Ag2SrF8 (I422), free holes
functional: HSE06 with spin–orbit coupling
thermoelectric power at 600 K and a carrier density of 1e+18 cm⁻³: 778 μV K⁻¹
thermoelectric power at 600 K and a carrier density of 1e+19 cm⁻³: 580 μV K⁻¹
thermoelectric power at 600 K and a carrier density of 1e+20 cm⁻³: 383 μV K⁻¹
thermoelectric power at 600 K and a carrier density of 1e+21 cm⁻³: 199 μV K⁻¹

Pt4TiHf2Sb4 (I-42m), at a temperature of 300 K
functional: r2SCAN
phonon thermal conductivity along the a axis: 11 W m⁻¹ K⁻¹
κ_L along b: 11 W m⁻¹ K⁻¹
c-axis lattice thermal conductivity: 9.6 W m⁻¹ K⁻¹

MgCrTi(PO4)3 (R3c)
functional: r²SCAN+U and HSE06
remark: signs depend on the cell's orientation
e15 coefficient: -0.14 C/m2
e22 coefficient: 0.06 C/m2
e31 coefficient: -0.07 C/m2
e33 coefficient: -0.10 C/m2

HoPt2In (P63/mmc)
functional: r2SCAN
axial strain ε_a (%) at a volume strain of 1%: 0.27
Δc/c_0 in percent at a ΔV/V_0 of 1%: 0.45